Pb3Si5C4Ge4 in No. 6 was studied in DFT (r2SCAN) (remark: doubtful: it includes the strain energy of another functional's geometry), where its heat of formation equals 0.5 eV per atom.

ordered InP0.75As0.25 in No. 156 was studied in DFT (PBEsol), where its heat of formation equals -0.2 eV per atom.

W7Ru in No. 115 was studied in DFT (PBEsol), where its heat of formation equals 0.1 eV per atom.

MgGe2Br6 in No. 164 was studied in rVV10, where its heat of formation equals -1.2 eV per atom.